Simulation summary

pseudobrookite-structured Ta$_{3}$N$_{5}$(011) covered by Ni(001) | r²SCAN+rVV10 with HSE06 band edges | n-type barrier height: 0.33 eV
Si(001) contacted by LaSi, with segregated Sb | r²SCAN with HSE06 band edges (remark: this method failed its lab check) | n-type barrier height: 0.24 eV | p-type barrier height: 0.88 eV
zinc blende-structured BP(110) covered by Zn(0001) | r²SCAN+rVV10 with HSE06 band edges | n-type barrier height: 1.15 eV
Zr5Ge3 on CdTe(110) | r²SCAN with HSE06 band edges (remark: this method failed its lab check) | n-type barrier height: -0.08 eV | p-type barrier height: 1.32 eV
Pnnm Pd2B(110) on R3m InSe(0001) | r²SCAN+rVV10 with HSE06 band edges (remark: this method failed a lab check: a barrier's change between two metals on one substrate) | n-type barrier height: -0.15 eV | p-type barrier height: 1.27 eV
ZrSi$_{2}$(001) contact on CuScO$_{2}$(10-10) | r²SCAN+rVV10 with HSE06 band edges (remark: this method failed a lab check: a barrier's change between two metals on one substrate) | n-type barrier height: 1.25 eV | p-type barrier height: 2.40 eV
ThN(110) contact on Cu$_{2}$O(110) | r²SCAN+rVV10 with HSE06 band edges (remark: this method failed a lab check: a barrier's change between two metals on one substrate) | n-type barrier height: 0.67 eV | p-type barrier height: 1.28 eV
monoclinic tungsten trioxide-structured WO$_{3}$(−101) covered by Mo(110) | r²SCAN+rVV10 with HSE06 band edges | n-type barrier height: 0.00 eV
Gd$_{2}$BiO$_{2}$(103) contact on SrGd$_{2}$O$_{4}$(001) | r²SCAN+rVV10 with HSE06 band edges (remark: this method failed a lab check: a barrier's change between two metals on one substrate; 4f levels left out) | n-type barrier height: 1.67 eV | p-type barrier height: 3.41 eV
NbPtSi on GaN(0001) | r²SCAN with HSE06 band edges (remark: this method failed its lab check) | n-type barrier height: 1.10 eV | p-type barrier height: 2.06 eV
ML PtS$_{2}$ in contact with TiTe$_{2}$ | r²SCAN+rVV10 with HSE06 band edges (remark: this method failed a lab check: a barrier's change between two contacts, against spectra) | n-type barrier height: 0.777 eV | p-type barrier height: 1.874 eV
ZrO$_{2}$(001) (tetragonal zirconia type) covered by Ba(110) | r²SCAN+rVV10 with HSE06 band edges | n-type barrier height: 0.65 eV
GaN(000-1) contacted by YZn | r²SCAN with HSE06 band edges (remark: this method failed its lab check) | n-type barrier height: 0.92 eV | p-type barrier height: 2.24 eV
AlGaN$_{2}$(10-10) contacted by Ni$_{3}$Sn$_{4}$ | r²SCAN with HSE06 band edges (remark: this method failed its lab check) | n-type barrier height: 2.04 eV | p-type barrier height: 2.14 eV
Pt$_{2}$Si(100) contact on cubic CdSe(100) | r²SCAN+rVV10 with HSE06 band edges (remark: this method failed a lab check: a barrier's change between two metals on one substrate) | n-type barrier height: 0.39 eV | p-type barrier height: 1.00 eV
NbSi2 on GaN(000-1) | r²SCAN with HSE06 band edges (remark: this method failed its lab check) | n-type barrier height: 0.85 eV | p-type barrier height: 2.30 eV